Calculated properties

MACE-MPA-0 (machine-learned potential) run on La4Zn2O (space group I4/mmm) (remark: without LO-TO splitting) finished: highest optical phonon frequency at Γ = 268 cm⁻¹
PBEsol run on CdIn2HfO6 (space group R3) finished: Debye temperature derived from elastic moduli = 370.7 K
mBJ run on Li2LuAlO4 (space group I-42m) finished: electron band mass = 0.51 m_e
PBEsol run on YSc2In3N6 (space group P-3m1) (remark: doubtful) finished: low-frequency dielectric constant = 46.7
r²SCAN run on LaAl2Si2 (space group P-3m1), +1% biaxial strain in the (0001) plane finished: V/N = 22.1 Å^3/atom
SevenNet-l3i5 (machine-learned potential) run on Ti5In (space group P-62m) finished: E_form = -0.08 eV per atom
r²SCAN run on ScInN2 (space group I41/amd) finished: lattice parameter a = 4.604 angstrom, unit-cell parameter c = 9.136 angstrom, theoretical density = 6.440 g/cc, average nearest-neighbor distance ⟨dNN⟩ = 2.249 angstrom
HSE06 run on Cd3HgSe4 (space group P3m1), at the lattice parameters of Cd3HgS4 finished: calculated energy band gap = 1.23 eV